compound, symmetry, system, method, remark, result
Mo2V(001) surface, "C2/m, #12", 8.7 Å thick layer, DFT-LDA, doubtful: it includes the strain energy of another functional's geometry, surface energy 3.27 J/m2
Au6AgIn2, -, "(100) film, about 9 Å thick", HSE, -, calculated band gap 0.00 eV
AsI6MnTl, "P312, #149", -, r2SCAN+rVV10, -, largest spin moment on one atom 4.617 μB
RuTa3(110) surface, "Fm-3m, #225", 4.5 Å thick layer, HSE, doubtful, density of states within about 0.2 eV of the Fermi level 0.596 states/eV per atom
Pb4Cd2S3Se3, C2/m, "(010) surface, 12.4 Å film", GGA-PBEsol, -, electron affinity 3.62 eV
B3CCr8, "P422, #89", -, GGA-PBEsol, -, formation energy -0.33 eV/atom
Al6ScTi, "P4/mmm, #123", "Cd-on-Al substitution (Cd_Al) (next to 8 Al, 2 Sc and 2 Ti), site fraction 1/24", r2SCAN-L, doubtful: it includes the strain energy of another functional's geometry, substitution energy 0.61 eV
Zr6N2O, Pnnm, "neutral O vacancy, 36-atom cell, from the pure elements", SevenNet-0 (machine-learned potential), -, formation energy 4.53 eV